First-principles data

When Br$_2$ICl in C2/m is calculated with HSE06+D3, the shortest distance from Br to its first shell of neighbours is 2.376 Å and the longest distance from Br to its first shell of neighbours is 2.709 Å.